{"formula": "Hf4SnGe", "sg": "P4/mcc", "case": "Al substituting for Ge, 12.5% Al", "xc": "optB88-vdW", "density of states within about 0.4 eV of the Fermi level [states/eV per atom]": 0.489}